Computed values

When zinc at the lithium position (Zn_Li) in trigonal LiCaP (space group P31m) (substitution level 1/9) is calculated with AM05 (remark: doubtful: it includes the strain energy of another functional's geometry), the substitution energy E_sub is 1.64 eV.